When a neutral Zr vacancy in LaZrPt (space group P4/nmm) is calculated with r2SCAN with the RPA's correction, the energy of a vacancy of Zr with the RPA's correction is 2.67 eV.